[DFT (r2SCAN)] low-density a-InGaZnO4 (ρ = 5.24 g/cm³), H atom (neighbours Zn at 1.79 Å (which has 3 O), In at 1.86 Å (5 O); nearest O at 2.60 and 2.64 Å) at interstitial H (charge -1; as H on metal; nearest metals Zn at 1.8 Å, In at 1.9 Å, In at 2.8 Å, Ga at 2.8 Å and In at 3.1 Å) (remark: such values missed their lab check, which had only other elements; a learned potential made the glass; usually not the lowest form at this charge): C_Q (e²qQ/h) of ²H = 0.053 MHz, quadrupolar asymmetry parameter η_Q = 0.18
[LAK on r2SCAN geometries] amorphous indium gallium zinc oxide with an atomic ratio of In:Ga:Zn = 2:1:3, H atom (of a hydroxyl; nearest O at 0.986 and 1.88 Å; its O has Zn at 2.07 Å (which has 5 O), In at 2.23 Å (6 O), In at 2.30 Å (6 O)) at interstitial H (charge +1; as a hydroxyl; nearest metals In at 2.3 Å, Zn at 2.5 Å, In at 2.6 Å, Zn at 3.0 Å and In at 3.1 Å) (remark: such values missed their lab check, which had only other elements; a learned potential made the glass): C_Q (e²qQ/h) of ²H = 0.232 MHz, quadrupolar asymmetry parameter η_Q = 0.05